Simulation summary

Crystal; Symmetry; System; Method; Remark; Result
Pd2Si; P-62m; randomly placed Si vacancies, 12.2 per 100 lattice sites, or 37% of the Si sites; GGA-PBEsol; "the lattice partly rebuilt itself on relaxing; a cell changed shape, which a film might not allow"; "shortest Si–Si distance 2.62 Å; minimum interatomic distance r_min for Si-Pd pairs 2.27 Å; shortest Pd–Pd distance 2.52 Å"
Ge–O bond cleavage in GeH₂(GeH₃)–OH (germanium cluster model) by H₃PO₄ in aqueous solution; -; plus 3 explicit H2O, etchant conc. 1 M, proceeding associatively; ωB97M-V/C-PCM//B3LYP-D4; "this method missed its lab check; the change with temperature is unreliable"; "log10 of the Eyring rate constant per bond (s⁻¹) at 80 °C and 1 M etchant 3.3; log10 of the Eyring rate constant per bond (s⁻¹) at 160 °C and 1 M etchant 3.4"
La-doped, O-deficient tetragonal HfO₂ (P42/nmc) with La on 12.5% of cation sites and compensating vacancies on 3.12% of O sites; -; fully relaxed Hf₂₈La₄O₆₂ supercell, one special quasi-random structure; r²SCAN; "not checked against measurements; the tetragonal cell is distorted, and is tetragonal only on average; nearer to cubic than to tetragonal"; "min(a_pc, b_pc, c_pc) 5.153 Å; median of the three pseudocubic lattice parameters 5.154 Å; maximum pseudocubic lattice parameter 5.206 Å"
aqueous conversion of [B(C4H4O6)(OH)2]⁻ (tetrahedral, singlet, ligand bound by 1 alcohol O and 1 carboxyl O, protonated at alcohol O and carboxyl O) to [B(C4H3O6)(OH)]⁻ (trigonal planar, singlet, ligand bound by 2 alcohol O, protonated at carboxyl O); -; "balanced by liquid water; ligand, in any protonation state: L-tartrate"; LC-ωPBE-D3(BJ)/SMD//B3LYP-D4 with no outer waters; not checked against measurements; ΔG° at 25 °C -1.1 kJ mol⁻¹
gaseous Ru(CO)3(NMe3); -; name: tricarbonyl(trimethylamine)ruthenium; ωB97M-V//ωB97X-D3(BJ); -; "ΔE for cation relaxation from the neutral equilibrium structure -1.02 eV; change in anion energy upon geometry optimization from the neutral structure -0.21 eV"
SiCH₃/NbSi₂(101̄2) (Si-terminated); -; -; r2SCAN+rVV10//rev-vdW-DF2; the same calculation in rev-vdW-DF2 missed its lab check; formation energy referenced to gas-phase CH₄, SiH₄ and H₂ -0.62 eV
amorphous In-Zn oxide (In:Zn = 1:5); -; "O atom (neighbours Zn at 1.92 Å (which has 4 O), Zn at 1.99 Å (4 O), Zn at 2.01 Å (4 O), In at 2.21 Å (5 O); 2.47 Å from the defect) at interstitial H (charge 0; as H on metal; nearest metals Zn at 1.7 Å, Zn at 1.8 Å, Zn at 2.9 Å, Zn at 3.2 Å and Zn at 3.2 Å)"; HSE06 on r2SCAN geometries; "a learned potential made the glass; this form is never the stable one in HSE06"; "s-like net spin within the atom's PAW radius 0.004 electrons; p-electron spin moment of the atom within its PAW sphere 0.087 electrons"
wurtzite AlN co-doped with Zn (8.33% of cation sites) and Zr (8.33% of cation sites); -; (0001) film, +2% biaxial strain, one Al₄₀Zn₄Zr₄N₄₈ SQS, single-domain; r²SCAN; not checked against measurements; "elastic stiffness C11 328 GPa; elastic stiffness C12 116 GPa; elastic stiffness C13 110 GPa; elastic stiffness C33 270 GPa; elastic stiffness C44 114 GPa"
neutral Te atom interacting with a neutral Pb atom in vacuum; -; lowest state found, referenced to the free atoms; scalar-relativistic Hartree-Fock; not checked against measurements; "V(r = 0.4 Å) 9121.9 eV; V(r = 0.45 Å) 6419.3 eV; V(r = 0.5 Å) 4679.9 eV; V(r = 0.6 Å) 2650.3 eV; V(r = 0.7 Å) 1551.6 eV; V(r = 0.8 Å) 948.5 eV"
interstitial H in amorphous Ga-Zn oxide (Ga:Zn = 1:2); -; 156-atom sample no. 1, Fermi level at the conduction band minimum, against ½H2; HISS; "a learned potential made the glass; the activation energy is too high, to judge by measurements"; E_f + E_m (lowest formation energy, long-range migration barrier), q = +1 1.22 eV
lanthanum interstitial in amorphous Si₂N₂O; -; energetically preferred site of each cell, arithmetic mean over cells; HSE06 on r2SCAN geometries; "not checked against measurements; a learned potential made the glass; the guest binds to a flaw of the glass in some cells"; E(+3/+1) - E_VBM 1.31 eV
gas-phase ligand exchange IrCp(CO)2 + Al(CH3)3 → Ir(CH3)(CO)2 + Al(CH3)2Cp; -; -; transition-state theory with Eckart tunneling on r2SCAN-D4//ωB97X-D3(BJ); "not checked against measurements; one step's saddle wasn't found in DFT"; "log10 of the high-pressure-limit rate constant (cm³ molecule⁻¹ s⁻¹) at 100 °C -29.8; log10 of the high-pressure-limit rate constant (cm³ molecule⁻¹ s⁻¹) at 200 °C -25.9; log10 of the high-pressure-limit rate constant (cm³ molecule⁻¹ s⁻¹) at 300 °C -23.9; log10 of the high-pressure-limit rate constant (cm³ molecule⁻¹ s⁻¹) at 400 °C -22.6"
SrF2(111); -; ligand transfer F* + Al(CH3)3 → CH3* + AlF(CH3)2, which hands CH3 to a top Sr atom (originally bonded to 7 F), 1.29 nm² cell; r2SCAN+rVV10; the ligand ends on another atom; C-Sr distance in the product between the atoms that were meant to bond 4.96 Å
α-aluminum(III) oxide; -; copper at an interstitial site, [defect] = 1×10²⁰ cm⁻³, q = +1, ignoring scattering from mobile carriers; r2SCAN + T-matrix and Boltzmann transport; "this method missed its lab check on dopants that give free carriers; the defect's scattering is probably a little low; rough, as an atom is too loosely held to be harmonic"; "mean phonon-defect scattering rate τ⁻¹ at 2 THz from the force-constant perturbation V_K alone 0.82 ns⁻¹; mean phonon-defect scattering rate τ⁻¹ at 3 THz from the force-constant perturbation V_K alone 5.0 ns⁻¹; mean phonon-defect scattering rate τ⁻¹ at 4 THz from the force-constant perturbation V_K alone 53 ns⁻¹; mean phonon-defect scattering rate τ⁻¹ at 6 THz from the force-constant perturbation V_K alone 96 ns⁻¹; mean phonon-defect scattering rate τ⁻¹ at 8 THz from the force-constant perturbation V_K alone 140 ns⁻¹; mean phonon-defect scattering rate τ⁻¹ at 12 THz from the force-constant perturbation V_K alone 150 ns⁻¹"
gaseous PtOF⁺; -; triplet, cation of: fluorooxoplatinum; B2GP-PLYP-D3(BJ)//ωB97X-D3(BJ); "the singlet is spin-contaminated, so the true gap is probably about twice this; spin-contaminated"; singlet–triplet electronic energy gap (E_S − E_T) 0.32 eV
pre-reactive complex for the oxidative addition reaction Ru(CO)₃ + HCl → RuHCl(CO)₃ in the gas phase; -; multiplicity: singlet; PBE0-D3(BJ)//ωB97X-D3(BJ); not checked against measurements; ΔH(298 K) relative to separated reactants -68.9 kJ mol⁻¹
amorphous Y2Si2O7; -; reaction Y-O + H2O → Y-OH + H-O of one molecule with one Y-O bond, at one 2.31 Å bond picked as typical, with the attacked Y bonded to 7 O, and the leaving O to 1 Si and 2 Y at angles of 87° and 127° to the bond; r2SCAN+rVV10; "barely checked against measurements; a learned potential made the glass; other bonds change too; probably about 0.2 eV too low, to judge by coupled cluster on molecules; the search is unsure in glasses with a metal; the highest of 2 saddles; the H passes by way of another atom; includes the molecule's move from another atom, where it may react more easily; the attacked bond doesn't fully break"; activation energy E_a from the lowest-energy pre-reaction state at the bond 0.75 eV
gas-phase reaction GaBr3(py) → GaBr3 + pyridine; -; py: pyridine; PBE0-D3(BJ); this method missed its lab check; "BDE at 298 K 134.7 kJ mol⁻¹; ΔrS(298 K, 1 bar) 149 J/(mol K)"
gas-phase electron-impact dissociative ionization e + B₂Br₄ → BBr₂⁺ + BBr₂ + 2e; -; parent molecule: diboron tetrabromide; PBE0-D3(BJ)//ωB97X-D3(BJ); not checked against measurements; 0 K thermochemical limit for the reaction 11.42 eV
Rh(111)-adsorbed BH₂N(C(CH₃)(NCH₃))(CH₃); -; -; rev-vdW-DF2; -; "shortest B–Rh bond length between adsorbate and surface 2.10 Å; shortest H–Rh bond length between adsorbate and surface 1.70 Å; shortest N–Rh bond length between adsorbate and surface 2.08 Å; d_max(B-H) within the adsorbate 1.40 Å; intra-adsorbate B–N bond length 1.51 Å; d_max(N-C) within the adsorbate 1.48 Å"
gas-phase dissociative ionization e⁻ + Ta(O)Me3 → TaMe3 + O⁺ + 2 e⁻; -; -; B2GP-PLYP-D3(BJ)//ωB97X-D3(BJ); "not checked against measurements; a ground state's spin is unsure"; 0 K thermochemical limit for the reaction 22.49 eV
Fe; Im-3m; interstitial C at the 1/2⟨111⟩ screw dislocation, Burgers vector 1/2⟨111⟩, line along ⟨111⟩, one defect per 7.4 Å of line; r2SCAN on RPBE geometries; "this method missed its lab check; relaxed with another moment than this method's; functionals differ widely in iron"; E_b to the dislocation, positive if attractive 0.30 eV
amorphous In-Ga-Zn oxide (In:Ga:Zn = 3:2:1); -; "In atom (bonded to 5 O; 3.72 Å from the defect) at an O vacancy holding two H (charge 0; as two H on metals; the missing O was bonded to 2 In, 1 Ga and 1 Zn; nearest metals Zn at 1.9 Å, Ga at 2.1 Å, In at 2.5 Å, In at 3.1 Å and In at 3.6 Å)"; HSE06 on r2SCAN geometries; "such values missed their lab check, which had only other elements; a learned potential made the glass; the sign means little, as η is near 1"; C_Q(¹¹⁵In) 259 MHz
RuCp2 on bare Ir(111); -; coverage 0.98 per nm², reacted: split into RuC10H8 (on Ir) and 2 × H (on Ir), 2 C-H bonds opened; r2SCAN+rVV10; "this method missed its lab check; other products may be lower"; E_ads for reactive adsorption from the gas phase (negative if exothermic) -2.68 eV